Simulation summary

When C14H20CuN4O12Zn (P-1) is calculated with r2SCAN+rVV10, the electrons per atom (filled shells, N 2p) is 4.1, the band centre from the valence band top (filled shells, N 2p) is -6.15 eV, the electrons per atom (filled shells, H 1s) is 0.5, the band centre from the valence band top (filled shells, H 1s) is -6.87 eV, the electrons per atom (filled shells, Cu 3d) is 9.3 and the band centre from the valence band top (filled shells, Cu 3d) is -2.25 eV.
We ran r²SCAN on Hf1 O8 P2 Sr1 (No. 12) and found that its elastic constant (C46) is -17.8 GPa.
We ran r2SCAN+U on Cu2 Ir1 O6 Zn1 (No. 1) and found that its volume is 11 Å³/atom.
We ran r²SCAN on Cu3 Ge4 Pt1 Sr2 (No. 115) and found that its wavelength (dip in reflectance) is 440 nm and its reflectance (dip in reflectance) is 30 %.
We ran r²SCAN on Sc3Pd2Al3 (P-62m) and found that its interband ε2 (3 eV) is 12 and its interband ε2 (5 eV) is 8.0.
When LiMn2SnO6 (P1) is calculated with r2SCAN+U shifted to the HSE06 gap, the refractive index at 589 nm (at 20° from a) is 2.56, the refractive index at 589 nm (at 15° from c) is 2.71 and the refractive index at 589 nm (at 25° from b) is 3.17.
When Hf1 Mo1 O6 Ti1 (No. 102) is calculated with r2SCAN+U, the mean Bader basin volume (Hf) is 9.9 Å³, the mean Bader basin volume (Ti) is 6.9 Å³, the mean Bader basin volume (Mo) is 10.6 Å³ and the mean Bader basin volume (O) is 12.7 Å³.
We ran r2SCAN+rVV10 on Rb3Tm2BiS6 (C2/m) and found that its electron effective mass is 0.65 m_e.
We ran r2SCAN+U+rVV10 on Cl4 Ga2 Mn1 (No. 55) and found that its hole mass (along a) is 0.62 m_e, its hole mass (along c) is 1.2 m_e and its hole mass (along b) is 12 m_e.
We ran r2SCAN+U on Cl4 Na1 Pu1 (No. 123) and found that its magnetisation is 0.38 T.
When H2 La1 Mg1 P1 (No. 99) is calculated with r²SCAN, the electrons per atom (filled shells, La 5d) is 2.0, the electrons per atom (filled shells, La 4f) is 0.2, the band centre from the valence band top (filled shells, La 4f) is -1.35 eV, the electrons per atom (filled shells, P 3p) is 4.2, the band centre from the valence band top (filled shells, P 3p) is -1.36 eV and the electrons per atom (filled shells, H 1s) is 1.4.
When Ba3 Mg2 Sr4 (No. 12) is calculated with r²SCAN, the bulk over shear modulus is 1.64, the longitudinal sound speed is 2.75 km/s, the transverse sound speed is 1.59 km/s, the mean sound speed is 1.77 km/s, the Debye temperature is 142 K and the minimum lattice thermal conductivity is 0.24 W/(m K).